## V5RhPt4 (#123)
optB88-vdW results
electronic density of states near the Fermi level (within about 0.2 eV): 0.814 states/eV per atom

## Sc5PdNi4 (P4/mmm), (110) surface, 4.5 Å film
r2SCAN+rVV10 results
electronic density of states near the Fermi level (within about 0.2 eV): 0.759 states/eV per atom

## Nb3S4 (P-3m1), sheet, 1 layer
r2SCAN+D3(BJ) results
electronic density of states near the Fermi level (within about 0.2 eV): 0.257 states/eV per atom

## Y3PtIn3Sn2(10-10) slab (#189), slab thickness = 6.5 Å
PBEsol results
electronic density of states near the Fermi level (within about 0.2 eV): 0.508 states/eV per atom

## Ta5Nb2, film with its surfaces parallel to the (101) planes, film thickness ~10 Å, {710}-oriented with respect to the parent cubic axes, V in place of the outermost Ta
HSE06 results
electronic density of states near the Fermi level (within about 0.2 eV): 0.788 states/eV per atom

## Nb5WMn4(110) slab (#123), slab thickness = 6.5 Å
r2SCAN+rVV10 results
electronic density of states near the Fermi level (within about 0.2 eV): 0.677 states/eV per atom
degree of spin polarisation around EF: -23.46 %
highest spin moment of any atom: 3.297 Bohr magnetons

## MgZrPdAg(110) slab (#216), slab thickness = 18.6 Å
LDA results
electronic density of states near the Fermi level (within about 0.2 eV): 0.695 states/eV per atom

## SmCoGe, film with its surfaces parallel to the (100) planes, approximately 11 Å thick, with Si on the outermost Ge sites
PBEsol results
remark: doubtful
electronic density of states near the Fermi level (within about 0.2 eV): 3.343 states/eV per atom
degree of spin polarisation around EF: 85.80 %
highest spin moment of any atom: 5.586 Bohr magnetons